First-principles data

compound & symmetry & system & functional & remark & result \\
\hline
tetragonal InPd12Zr3 & P4/mmm & Cd_Pd (site 3 of 5), 1 in 24 & r2SCAN+SOC & doubtful: the average over energy may be far from the value at the Fermi level itself, and can even change the other way & density of states within about 0.4 eV of the Fermi level 0.344 states/eV per atom \\
orthorhombic BaAsF & Cmcm & (0 0 1) facet, 6.5 Å film & HISS+SOC & - & calculated smallest direct gap 0.760 eV \\